crystal	symmetry	system	method	remark	result
carborundum	Pmm2	+2.4% biaxial strain in the (010) plane	GFN1-xTB (tight binding)	-	electronic DOS in a window of about ±0.2 eV centered on the Fermi energy 0.202 states/eV per atom; E_strain 12.38 meV per atom; average in-plane stress (tensile positive) 6.903 GPa
Ba3Bi2Sr	Immm	+1.5% biaxial strain in the (010) plane, other dimensions held	GGA-PBE	-	electronic DOS in a window of about ±0.2 eV centered on the Fermi energy 0.452 states/eV per atom; E_strain 3.270 meV per atom; average in-plane stress (tensile positive) 0.787 GPa
CdEuP2Zn	P3m1	-	GGA-PBEsol	doubtful	electronic DOS in a window of about ±0.2 eV centered on the Fermi energy 0.324 states/eV per atom; degree of spin polarisation around EF 86.27 %
TiVO4	Cmmm	+1% uniaxial strain along [001]	GGA-PBEsol	-	electronic DOS in a window of about ±0.2 eV centered on the Fermi energy 0.498 states/eV per atom; degree of spin polarisation around EF 98.72 %; maximum atom-resolved spin moment 0.740 μ_B; E_strain 1.233 meV per atom; stress along the uniaxial loading direction (positive for tension) 3.783 GPa